Computed values

| crystal | space group | case | functional | remark | result |
|---|---|---|---|---|---|
| orthorhombic KAsS3 | Immm, #71 | - | B3LYP | - | computed lowest direct band-gap energy E_dir 2.591 eV |
| CdCr2VO6 | R3 | R3 order with 100% unlike pairs | r2SCAN | doubtful: the run may have ended in a false, metastable or unconverged electronic or spin state | computed band-gap energy 0.0 eV |
| cubic TaMo | Fd-3m, #227 | - | LDA | doubtful | average Fermi velocity 7.314 10⁵ m/s |
| tetragonal Nb4MoGa | P4/mcc, #124 | - | WC | - | mean density of states in a window of roughly ±0.4 eV centred on EF 1.107 states/eV per atom |
| rhombohedral Y3MoO6 | R-3, #148 | (10-10)-plane biaxial strain: +3% | r2SCAN | doubtful: a missing or small moment may come from starting with too little spin, or none | strain energy Es 2.693 meV/atom; half-trace of the in-plane stress tensor (compression negative) 2.488 GPa |
| tetragonal TiRu5Al4 | P4/mmm, #123 | - | PBEsol | - | computed band-gap energy 0.0 eV |
| trigonal PbSnZnSe3 | P3m1, #156 | - | PET-OMat-S (machine-learned potential) | doubtful: it relaxed to a cell whose proportions differ from the given one's by over 8%; without LO-TO splitting | highest phonon wavenumber at q = 0 (without LO–TO splitting) 173 cm^-1 |
| rhombohedral MnBiO | R-3m, #166 | - | GAM | doubtful: it includes the strain energy of another functional's geometry | E_form -0.8 eV/atom |